r2SCAN meta-GGA predicts that orthorhombic FeTeSe [Pmn21, No. 31] has a volume of 22.4 Å3/atom.
r2SCAN+rVV10 predicts that orthorhombic Sr3PdAs2 [Pnma, No. 62] has a volume of 27.5 Å3/atom.
r2SCAN meta-GGA gives orthorhombic Y2RuPtAl4 [Amm2, No. 38] a volume of 19.1 Å3/atom.
r2SCAN meta-GGA predicts that rhombohedral Ca3Pd7B2 [R-3m, No. 166] has a volume of 16.6 Å3/atom.
r2SCAN meta-GGA gives tetragonal Cu5Al2Si [I4/mmm, No. 139] a volume of 12.4 Å3/atom.
r2SCAN meta-GGA predicts that tetragonal Rh4PdGa3 [P4/mmm, No. 123] has a volume of 13.8 Å3/atom.
r2SCAN meta-GGA gives tetragonal La2Pd2Al [P4/mbm, No. 127] a volume of 23.9 Å3/atom.
r2SCAN meta-GGA gives Sc6IrCu2 [Immm] a volume of 19.4 Å3/atom.